Q: What does hybrid DFT (HSE06) give for the (0001) surface plane of MgNi2Cu3 (R-3m, rhombohedral) (18.8-Å-thick slab)?
A: The workfunction is 4.05 eV.

Q: What does DFT (PBEsol) give for the (11-20) surface plane of ZrNb3CN3 (P3m1, trigonal) (6.1-Å-thick slab)?
A: The workfunction is 3.88 eV.

Task: estimate the DFT (LDA) result for a (001) film of Co2Pt (about 11 Å thick, with Ni for the outermost Co).
Answer: workfunction 5.54 eV

Q: What does hybrid DFT (HSE06) give for the (110) surface of MnRhCoGa (F-43m) (4.1 Å film) (remark: doubtful)?
A: The workfunction is 4.57 eV.

Q: What does DFT (r2SCAN) give for the (11-20) surface plane of MgLaAu2Zn2 (P-3m1, trigonal) (8.9-Å-thick slab)?
A: The workfunction is 3.89 eV.

Q: What does hybrid DFT (HSE06) give for the (110) surface of ScHfIrCu (F-43m) (4.5 Å film)?
A: The workfunction is 3.58 eV.

Q: What does DFT (PBEsol) give for the (10-10) surface of V3W3Ge2 (R32) (3.9 Å film)?
A: The workfunction is 4.33 eV.

Q: What does TM give for a (10-10) film of ScPtSn (about 8 Å thick, with Cu for the outermost Pt)?
A: The workfunction is 4.54 eV.

Task: estimate the PBEsol+SOC result for the (110) surface plane of Rh4Co (I4/m, tetragonal) (4.2-Å-thick slab).
Answer: workfunction 4.69 eV

Q: What does DFT (r2SCAN) give for the (100) surface plane of RuIr3Co (C2/m, monoclinic) (9.7-Å-thick slab) (remark: doubtful)?
A: The workfunction is 4.96 eV.

Task: estimate the hybrid DFT (HSE06) result for the (100) surface plane of Sc5Al3 (I4/mmm, tetragonal) (8.7-Å-thick slab).
Answer: workfunction 3.41 eV

Task: estimate the DFT (PBEsol) result for the (110) surface of Hf2NbCN2 (I4mm) (6.7 Å film).
Answer: workfunction 2.84 eV

Task: estimate the hybrid DFT (HSE06) result for a (100) film of Mg2Ag2In (about 8 Å thick (on the ordered crystal's own axes), with Hg for the outermost Ag).
Answer: workfunction 3.98 eV

Q: What does HISS give for the (110) surface plane of Mn2AlSi (P4/mmm, tetragonal) (8.1-Å-thick slab) (remark: doubtful)?
A: The workfunction is 4.52 eV.

Q: What does r2SCAN+rVV10 give for a sheet of NiTa2Se6 (C2/m) (2 layers)?
A: The workfunction is 5.27 eV.

Task: estimate the rMS-RPBEl result for a sheet of Mo2Se3Te (Pm) (3 layers) (remark: doubtful).
Answer: workfunction 5.06 eV

Task: estimate the DFT (r2SCAN) result for the (010) surface plane of NiPS (P21/c, monoclinic) (8.2-Å-thick slab).
Answer: workfunction 5.37 eV

Task: estimate the hybrid DFT (HSE06) result for the (100) surface plane of Ca3Ag2 (P4/mbm, tetragonal) (16.0-Å-thick slab).
Answer: workfunction 2.88 eV

Q: What does DFT (LDA) give for the (100) surface of Ti5In2Sn (I4/mmm) (4.1 Å film)?
A: The workfunction is 4.25 eV.

Q: What does DFT (PBEsol) give for the (10-10) surface plane of Sr2LaTe3 (P-3m1, trigonal) (11.9-Å-thick slab)?
A: The workfunction is 3.19 eV.

Task: estimate the DFT (r2SCAN) result for a (10-10) surface slab of Ca2MgIn6 (thickness ≈ 11 Å, indices referred to the ordered cell).
Answer: workfunction 3.53 eV

Q: What does DFT (r2SCAN) give for the (10-10) surface plane of kotulskite (PdTe) (P63/mmc, hexagonal) (10.8-Å-thick slab)?
A: The workfunction is 4.90 eV.

Q: What does hybrid DFT (HSE06) give for a (100) film of LaAuGaAl2 (about 9 Å thick ({100} on the underlying tetragonal axes))?
A: The workfunction is 4.11 eV.

Q: What does optB88-vdW give for the (110) surface of WTi3Mo2C6 (C2/m) (8.6 Å film)?
A: The workfunction is 4.18 eV.